Compound	Symmetry	System	Theory	Remark	Result
O-deficient site (V_O) with 2 F added, close to the a-Al₂O₃/a-In₃GaZn₂O₈ interface	-	0.4 Å deep in a-In₃GaZn₂O₈, measured from interface 1	HISS	one site in one model; not checked against measurements	EB (positive = exothermic binding) from 2 atomic F, same charge 0 on both sides of the reaction 10.25 eV
reaction Co(iPr-amd)2* → Co(CH3CH(CH3)NC(CH3)NC(CH3)CH3)(iPr-amd)* + H* on Co/Si-terminated CoSi(100)	-	iPr-amd: N,N'-diisopropylacetamidinate	harmonic transition-state theory on optB88-vdW//rev-vdW-DF2	the same calculation in rev-vdW-DF2 missed its lab check on barriers	log10 of the reverse rate constant in s⁻¹ at 300 °C, per site at unit coverages 10.2; log10 of the reaction probability per gas-surface collision at 300 °C 0.0
wurtzite Al₀.₆₇Sc₀.₃₃N(0001) capacitor with short-circuited W(110) electrodes	-	8 cation monolayers, alloy ordered with zigzag chains of the minor cation, misfit taken up by straining the bcc W, atomically abrupt interfaces, no domain walls	PBEsol on r²SCAN+rVV10 geometries	not checked against measurements	internal electric field along the film normal (positive along the polarization) 2.7 MV/cm
dissociation of adsorbed cyclo[C(CC)CCC(CH₂)CHCH] into cyclo[C(CC)CCC(CH)CHCH]* and H* on Ru(101̄5)	-	-	harmonic transition-state theory on RPBE//rev-vdW-DF2	-	log10 of the forward rate constant in s⁻¹ at 200 °C 3.9; log10 of the forward rate constant in s⁻¹ at 300 °C 5.6; log10 of the forward rate constant in s⁻¹ at 400 °C 6.7; log10 of the reverse rate constant in s⁻¹ at 300 °C, per site at unit coverages 7.9
gaseous FeF	-	name: iron monofluoride	ωB97M-V//ωB97X-D3(BJ)	the quartet is spin-contaminated, so the true gap may differ much; a ground state's spin is unsure	quartet-state electronic energy with respect to the sextet state 0.02 eV
amorphous In-Zn oxide (In:Zn = 1:3)	-	O atom (neighbours Zn at 1.88 Å (which has 3 O), Zn at 1.95 Å (4 O), Zn at 1.99 Å (4 O), Zn at 2.00 Å (4 O); 3.8 Å from the defect) at an O vacancy holding one H (charge -1; as H on metal; the missing O was bonded to 3 In and 1 Zn; nearest metals In at 1.7 Å, Zn at 2.0 Å, Zn at 2.2 Å, Zn at 2.7 Å and Zn at 3.0 Å)	LAK on r²SCAN geometries	such values missed their lab check; a learned potential made the glass; it may ionize in a larger cell; metals trap two of the electrons, and in HSE06 such forms are almost never as stable as charge +1	¹⁷O quadrupolar coupling constant C_Q 3.29 MHz; EFG asymmetry parameter η 0.18
adlayer of dmap on Si-terminated NiSi2(111)	-	1.15 nm² cell, dmap: 1-dimethylamino-2-propoxide	rev-vdW-DF2	not checked against measurements; the surface itself rearranges; a forced packing, past saturation	⟨ΔEf⟩ per adsorbate at 6.1 nm⁻² vs. CH₄(g), H₂O(g), NH₃(g), H₂(g) 4.94 eV
amorphous InGaZnO_x (In/Ga/Zn molar ratio 2/2/1)	-	O atom (neighbours In at 2.07 Å (which has 5 O), In at 2.09 Å (6 O), In at 2.12 Å (6 O)), sample 2, generated by quenching, no defect introduced	r2SCAN	not checked against measurements; a learned potential made the glass	initial-state contribution to the O 1s binding energy shift from the average over O atoms in the defect-free film -0.63 eV
the aqueous cleavage of the Si-C bond of SiF-CH2 at a corner of the cage Si4(CH2)6, whose other corners bear H (a cluster model of SiC) by HF2⁻	-	3 further explicit waters, etchant at 1 mol/L, associative path	PBE0-D3(BJ)/SMD//B3LYP-D4	this method missed its lab check	G(reactant complex) − G(separated reactants) at 25 °C 30.2 kJ/mol; Gibbs free energy change at 25 °C from the separated reactants to transition state 1 (Si-F bond-forming step) 108.6 kJ/mol; free energy of the adduct intermediate relative to the isolated reactants at 25 °C 104.7 kJ/mol; Gibbs energy of the Si–C cleavage/H-transfer transition state (TS2) at 25 °C measured from the reactants at infinite separation 166.8 kJ/mol; Gibbs energy ΔG of the post-reactive complex relative to the reactants at infinite separation (25 °C) -28.9 kJ/mol
molybdenum monocarbide	P6̄m2, #187	hydrogen interstitial, H absorbed from H₂ gas into its preferred site, coordinated to 3 Mo and 6 C	PBEsol on rescaled r²SCAN geometries	not checked against measurements	energy of solution ΔE_sol (ZPE not included) 0.47 eV; ΔE_sol (with r2SCAN ZPE correction) 0.61 eV
Si(001)-(2×1) with no spectator adsorbates around the reaction site	-	reaction Si2H5* → SiH(SiH3)* + H* (decomposition of an adsorbed fragment; the group's H moves to a surface Si atom that is two bonds from its site, and its Si atom bonds to a surface Si atom that is two bonds from its site) at the two atoms of one dimer (Si-Si2H5 and Si-H), 2.36 nm² surface cell	transition-state theory on HSE06-D3(BJ)//r²SCAN+rVV10	r2SCAN+rVV10 missed its lab check on barriers; a bare dimer is flat rather than buckled in some state; a lower path may exist; its electronic state is in doubt; other bonds change too	log10 of the rate coefficient for crossing the barrier, in s⁻¹, at 400 °C 5.5; log10 of the rate coefficient for crossing the barrier, in s⁻¹, at 600 °C 7.5; log10 of the rate coefficient for crossing the barrier, in s⁻¹, at 800 °C 8.8; log10 of the rate coefficient for crossing the barrier, in s⁻¹, at 1000 °C 9.6
hafnium zirconate	Pc, #7	hydrogen interstitial complexed with the hydrogen interstitial, polar orthorhombic phase, Hf and Zr in alternate (001) planes, charge -1, spin 1/2, about C1 symmetry, nucleus: Hf with 7 O at 2.06 to 2.24 Å, 6.36 Å from the atom with the most spin, mean of 2 alike	HSE06	hardly checked against measurements for such a metal; this charge is never the stable one; the isotropic part lacks core polarization	smallest-magnitude principal value of the ¹⁷⁷Hf hyperfine tensor 16.3 MHz; intermediate-magnitude principal value of the ¹⁷⁷Hf hyperfine tensor 17.2 MHz; largest-magnitude principal value of the ¹⁷⁷Hf hyperfine tensor 18.2 MHz